DFT results

With r2SCAN+rVV10, we obtain for monolayer arsenene on VN(100) an energy per unit area to separate the interface into unrelaxed slabs of 0.605 J/m², an interlayer distance of 2.87 Å, a contact work function of 3.77 eV and a vacuum-level shift ΔE_vac upon sheet adsorption of 0.223 eV.

Calculations on monolayer PdS2 on TaC(100) with r2SCAN+rVV10 yield an energy per unit area to separate the interface into unrelaxed slabs of 1.14 J/m², an interlayer distance of 2.64 Å, a contact work function of 3.65 eV and a vacuum-level shift ΔE_vac upon sheet adsorption of 0.819 eV.